Simulation summary

[HSE06] TlNaS2 [Pna21]: calculated band gap = 2.07 eV